| Crystal | Space group | Case | Method | Result |
|---|---|---|---|---|
| lithium molybdenum nitride LiMoN$_{2}$ | R3m | - | r²SCAN+rVV10 | atomic volume 9.5 Å^3/atom |
| copper beryllium gallium telluride CuBe$_{2}$GaTe$_{4}$ | I$\bar{4}$ | (121) surface plane | r²SCAN+rVV10 | ionisation energy I at the semilocal level 4.96 eV; semilocal EA 3.91 eV |
| KNa$_{2}$AlV$_{2}$O$_{8}$ | P$\bar{3}$m1 | - | r2SCAN | E$_{form}$ -2.63 eV atom⁻¹ |
| RhF3 | R-3c | - | an optimally tuned hybrid with spin-orbit coupling | computed band-gap energy 3.37 eV |
| yttrium iridium germanide YIrGe$_{2}$ | Immm | - | r2SCAN | net magnetization 0.00 μ_B/atom |
| V-Ni-Al compound VNi$_{6}$Al | Fm$\bar{3}$m | - | r2SCAN | atomic volume 10.9 Å^3/atom |
| radium uranium oxide RaUO$_{4}$ | R$\bar{3}$m | - | HSE06 | computed lowest direct bandgap 3.62 eV |
| GdOBr | P4/nmm | - | r²SCAN+rVV10 | net magnetization 0.00 μ_B/atom |
| CaFeO3 | R-3c | - | r²SCAN+U | atomic volume 10.7 Å^3/atom |
| WIr2 | Cmcm | - | LDA | net magnetization 0.00 μ_B/atom |
| beta-PbO (100) surface | - | - | r²SCAN+rVV10 | semilocal EA 2.48 eV; ionisation energy I at the semilocal level 4.88 eV |
| impurity atom of carbon in the Al$_{16}$Ga$_{32}$N$_{48}$ lattice | - | - | VASP (PBEsol, Makov-Payne) | depth of the thermodynamic transition level ε(+/−) -0.457 eV; correlation energy U of the defect center 0.990 eV; optical ionization energy 0.569 eV |